Calculated properties

Formula; Symmetry; Functional; Remark; Heat of formation [eV/atom]; measured
nickel sulfide (Ni3S4); No. 166; vdW-DF2; -; -0.3; Ni3S4 (Fd-3m): formation enthalpy -301.2 kJ/mol, or -0.446 eV/atom (298 K)
magnesium mercury telluride (MgHg2Te3); No. 164; PET-OMAD-S (machine-learned potential); -; -0.3; -
lead molybdenum oxide (Pb3MoO6); No. 12; TM; doubtful: it includes the strain energy of another functional's geometry; -1.5; -
Cr3Zn intermetallic; No. 65; DFT (r2SCAN); -; 0.3; -
NbMoPtNi; Pmmm; MACE-MPA-0 (machine-learned potential); -; -0.3; -
hafnium tungsten nitride (Hf3WN6); No. 36; vdW-DF3-opt2; doubtful: it includes the strain energy of another functional's geometry; -1.4; -
tungsten titanium sulfide (WTi2S6); No. 162; DFT (LDA); doubtful: it includes the strain energy of another functional's geometry; -1.1; -
NiZn2Ga intermetallic; No. 194; PET-OMat-S (machine-learned potential); -; -0.2; -
Rb2LiCrI6; P-3m1; DFT (r2SCAN); -; -1.4; -
chromium nickel carbide (Cr2Ni2C); No. 166; vdW-DF2; -; 0.1; -
Ta6Nb6PdPt3; R3; OFR2; doubtful: it includes the strain energy of another functional's geometry; -0.4; -
magnesium gold tin selenide (MgAu2SnSe4); No. 82; PET-MAD-S 1.6 (machine-learned potential); -; -0.4; -
sodium carbide (NaC); No. 71; DFT (r2SCAN); -; 0.0; Na2C2 (I41/acd): formation enthalpy 17.18 kJ/mol, or 0.04451 eV/atom (298 K)
magnesium mercury zinc telluride (MgHg2Zn3Te6); No. 25; SCAN+rVV10; doubtful: it includes the strain energy of another functional's geometry; -0.4; -
titanium tungsten aluminum carbide (Ti3W3Al2C4); No. 156; LAK; doubtful: it includes the strain energy of another functional's geometry; -0.5; -
scandium nickel boride (Sc2Ni6B); No. 225; DFT (LDA); -; -0.6; -
LiScNbCoCu2Al3; No. 6; DFT-PBEsol; -; -0.2; -
plutonium palladium carbide (PuPd3C); No. 221; DFT (LDA); -; 0.0; -
potassium aluminum hydride (K2AlH5); No. 123; vdW-DF-cx; -; -0.3; -
Ga6AlN3As4; R3m; DFT (r2SCAN); doubtful: it includes the strain energy of another functional's geometry; 0.0; -
Si3CS8; C2; DFT-PBEsol; -; -0.3; -
Hf3Sc3Ru4Ir2 intermetallic; No. 123; hybrid DFT (HSE06); -; -1.1; -
rubidium silver gold selenide (RbAg2AuSe2); No. 12; DFT (r2SCAN); -; -0.5; -
V5Pt; C2/m; DFT-PBEsol; -; -0.3; -
Ta2IrAl3 intermetallic; No. 194; mBEEF; -; -0.6; -
Au2InBi2 intermetallic; No. 11; TM; doubtful: it includes the strain energy of another functional's geometry; 0.0; -
C9H7N3OS; P-1; r2SCAN+D3(BJ); -; -0.1; -
yttrium manganese copper arsenide (Y2MnCu4As3); No. 115; SevenNet-l3i5 (machine-learned potential); -; -0.5; -
Ti2Co3Sn2 intermetallic; No. 160; BEEF-vdW; doubtful: it includes the strain energy of another functional's geometry; -0.3; -
In2AsPS6; No. 59; PET-OMAD-S (machine-learned potential); -; -0.1; -
NbAu4 intermetallic; No. 139; rMS-RPBEl; doubtful: it includes the strain energy of another functional's geometry; -0.1; -
SrNiS2O; No. 63; DFT-PBEsol; -; -1.2; -